{"formula": "K2O", "sg": "P42/mnm", "xc": "WC", "electron effective mass [m₀]": 0.39}
{"formula": "SrMn2Sb2", "sg": "I4/mmm, no. 139", "case": "at a pressure of 0.5 GPa", "xc": "GGA-PBEsol", "remark": "without LO-TO splitting", "highest Γ-point phonon frequency [1/cm]": 219}
{"formula": "CsRbOsO2F4", "sg": "Cm", "case": "-1.5% biaxial strain in the (001) plane", "xc": "r²SCAN", "atomic volume [A^3/atom]": 17.5}
{"formula": "Ga5P4Sb", "sg": "Imm2, no. 44", "case": "biaxially strained by +1% in the (100) plane", "xc": "HSE", "remark": "without LO-TO splitting", "highest Γ-point phonon frequency [1/cm]": 375}
{"formula": "BaCa3SbTe2Cl", "sg": "Immm", "xc": "r2SCAN+D4", "calculated band gap [eV]": 1.00}
{"formula": "SrGeSeO6", "sg": "P312, no. 149", "xc": "r²SCAN", "D_calc [g/cm³]": 4.913, "average nearest-neighbor distance [Å]": 1.895, "cell parameter a [Å]": 4.903, "cell length c [Å]": 5.443, "⟨d_NN⟩ (Se site, 6-fold coordination) [Å]": 1.807}
{"formula": "PbSi4GeC4", "sg": "Cm, no. 8", "xc": "PET-OMat-S (machine-learned potential)", "atomic volume [A^3/atom]": 13.7}
{"formula": "Hg2SeTe", "sg": "Pmn21", "xc": "PET-OMAD-S (machine-learned potential)", "ΔE_f [eV per atom]": -0.16}
{"formula": "InAl5As6", "sg": "P3m1, no. 156", "xc": "r²SCAN", "D_calc [g/cm³]": 4.073, "average nearest-neighbor distance [Å]": 2.474, "cell parameter a [Å]": 4.053, "cell length c [Å]": 20.04, "average As-site bond length (first coordination sphere) [Å]": 2.484}
{"formula": "WRu3Ge4", "sg": "R3, no. 146", "xc": "LDA", "atomic volume [A^3/atom]": 14.2}
{"formula": "BaAsF", "sg": "Cmcm, no. 63", "case": "biaxially strained by -1% in the (001) plane", "xc": "r²SCAN", "cell parameter a [Å]": 4.467, "b-axis length [Å]": 14.60, "cell length c [Å]": 4.348, "D_calc [g/cm³]": 5.417, "average nearest-neighbor distance [Å]": 2.590, "minimum first-shell coordination distance d_min of F [Å]": 2.639}
{"formula": "Ta2NbCN2", "sg": "Pm, no. 6", "xc": "AM05", "calculated band gap [eV]": 0.00}